First-principles data

Crystal & Symmetry & Case & Functional & Remark & Ionization potential [eV] & lab value \\
\hline
Sb$_2$S$_3$ & - & neutral Sb vacancy defect (3-fold site) in a sheet, simulation box of 30 atoms & HSE03 & doubtful & 5.96 & - \\
CaInClBr$_2$ & Cmcm & (1 0 0) surface plane, 8.5 Å thin film & SOGGA & - & 5.60 & - \\
RaTe & Fm-3m & (1 1 0) surface plane, 12.6 Å thin film & SCAN+rVV10 & - & 3.93 & - \\
ZnO & I4cm & (1 1 0) surface plane, 13.5 Å thin film & HSE06 & - & 6.82 & ZnO (P63mc): ionisation energy = 7.82 eV (photoemission threshold) \\
LaHI$_2$ & - & neutral H vacancy defect in a sheet, simulation box of 64 atoms & HSEsol & - & 4.54 & - \\
Ca$_2$SF$_2$ & - & (11-20)-oriented film, thickness: approx. 10 Å, indexing: ordered cell, substitution: Sr for outermost Ca & PBEsol & - & 4.05 & - \\
RbAu$_2$PSe$_4$ & I222 & (0 0 1) surface plane, 13.1 Å thin film & r2SCAN+D3(BJ)-ATM & - & 5.34 & - \\
ordered MgS$_{0.2}$Se$_{0.8}$ & Immm & (0 1 0) surface plane, 5.4 Å thin film & r2SCAN+D3(BJ) & - & 5.72 & - \\
WMo$_2$S$_6$ & Cm & nanosheet, 1L & HSE06+D3(BJ) & - & 6.29 & - \\
CuGePSe & R3m & (11-20) surface, 9.6 Å film & r²SCAN & - & 4.97 & - \\
SrCaSn & F-43m & (1 1 0) surface plane, 13.6 Å thin film & HSEsol & - & 3.49 & - \\
BaPdO3 & P63mc & (11-20) surface, 8.5 Å film & PBEsol & - & 4.95 & - \\
Cd$_2$HgSSe$_2$ & P3m1 & (11-20) surface plane, 8.5 Å thin film & HSE06 & - & 6.17 & - \\
LiHTe & Pmc2$_1$ & (1 1 0) surface plane, 3.7 Å thin film & PBEsol+D3(BJ) & - & 5.29 & - \\
CaZnP & C2/m & (0 0 1) surface plane, 12.5 Å thin film & HSE06 & - & 3.09 & - \\
HgTeSe$_2$ & C2/m & nanosheet, 2 monolayers & MVS & - & 5.29 & - \\
ScInSe$_2$ & R-3m & (11-20) surface plane, 7.7 Å thin film & MS2 & - & 4.64 & - \\
PtS$_2$ & Fd-3m & (0 0 1) surface plane, 7.5 Å thin film & HLE17 & - & 6.92 & - \\
InCl$_3$ & - & nanosheet & BLYP+D3 & - & 7.85 & - \\
CaHI & P4/nmm & nanosheet, 3 monolayers & PBEsol+D3(BJ) & - & 6.34 & - \\
RbTlS & C2/m & (110) surface, 4.2 Å film & r²SCAN & - & 4.06 & - \\
TaS$_2$H & R3m & nanosheet, 2 monolayers & LDA & - & 6.50 & - \\
Mo2SSeTe2 & C2/m, #12 & sheet, 2 ML & mBEEF & - & 4.40 & - \\
CaPb$_2$O$_2$Cl$_2$ & - & nanosheet & HSE06 & - & 6.83 & - \\